## B1 cesium hydride
r2SCAN results
r2SCAN electronic dielectric constant: 2.86

## SiOI2 [P21]
PBE results
theoretical density: 2.87 g/cc
decomposition energy ΔEd (compound minus competing phases): 43 meV per atom
cohesive energy (E_coh): 3.82 eV atom⁻¹

## MnCrGeO6 [Amm2]
r2SCAN+U results
remark: the magnetic order is undecided
largest atomic magnetic moment: 2.59 μ_B
spontaneous magnetization: 0.00 T
spin polarization ratio at the Fermi energy (absolute value): 0.0 %
E(lowest non-FM order) − E(FM): -7 meV per magnetic atom

## AgHgSI [Pmma]
r2SCAN+rVV10 results
theoretical density: 6.76 g/cc
decomposition energy ΔEd (compound minus competing phases): -9 meV per atom
cohesive energy (E_coh): 2.38 eV atom⁻¹
experimental value: AgHgSI (high-temperature orthorhombic): density 6.67 g/cm³ (directly measured density)

## potassium hexafluororuthenate(V) [R-3m]
r2SCAN results
magnetic moment per atom: 0.00 μB/atom

## strontium orthosilicate [I4/mmm]
r2SCAN results
magnetic moment per atom: 0.00 μB/atom

## AgCoCrS3 [P3m1]
r2SCAN results
largest atomic magnetic moment: 2.72 μ_B
spontaneous magnetization: 0.00 T
E(lowest non-FM order) − E(FM): -74 meV per magnetic atom

## LaThBr [P-3m1]
r2SCAN+rVV10 results
remark: the magnetic order is undecided
magnetic moment per atom: 0.26 μB/atom

## YMg2F7 [P-31m]
HSE06 results
theoretical Eg^dir: 8.33 eV

## NaAlS2 [I4/mcm]
HSEsol results
theoretical band gap: 4.32 eV

## Mo2(OH)Cl5 [Pm]
r2SCAN+rVV10 results
largest atomic magnetic moment: 1.13 μ_B
spontaneous magnetization: 0.25 T

## Mn3RuH [Cmcm]
r2SCAN results
magnetic moment per atom: 0.84 μB/atom

## FeTcO4 [C2/m]
r2SCAN+U results
shear modulus G: 91 GPa
Young's modulus: 240 GPa

## TlRhF4 [C2/c]
HSE06 results
theoretical Eg^dir: 2.76 eV

## Li3Fe4Se4 [Cmm2]
r2SCAN results
magnetic moment per atom: 0.00 μB/atom

## CuCoF6 [C2/m]
r2SCAN+U results
magnetic moment per atom: 0.25 μB/atom

## PbMg(CO3)2 [R-3]
HSE06 results
theoretical band gap: 5.78 eV

## K3HgCl3 [Pm-3m]
GW (G0W0 from HSE06) results
theoretical band gap: 5.96 eV

## FePd2Au [I4/mmm]
r2SCAN results
magnetic moment per atom: 0.99 μB/atom

## MnO(OH)·2H2O [P2_1]
r2SCAN+rVV10 results
magnetic moment per atom: 0.00 μB/atom

## MoCrBH [P4/mbm]
r2SCAN results
theoretical density: 7.62 g/cc
decomposition energy ΔEd (compound minus competing phases): 145 meV per atom
cohesive energy (E_coh): 4.53 eV atom⁻¹
total DOS at the Fermi energy: 0.62 per eV per atom

## Pb3Pa2O8 [I4/mmm], gap: HSE06, wavelength: 589, thickness: 500
HSE06 (with PBE's spin-orbit coupling added) results
theoretical Eg^dir − Eg (with SOC): 0.27 eV

## SrAuGe [P-6m2], nonmagnetic calculation
r2SCAN results
mean atomic volume: 25.2 A^3/atom

## BaNiSi2O6 [C2/c]
r2SCAN+U results
mean atomic volume: 12.2 A^3/atom